DFT results

At the revPBE+D3 level, alpha-Mg3Bi2 (P-3m1) shows a mean atomic volume of 26.5 Å3/atom.